{"formula": "half-Heusler ZrPtSn", "case": "+3% uniaxial strain along [001], other dimensions held", "xc": "DSH", "calculated Eg [eV]": 0.95}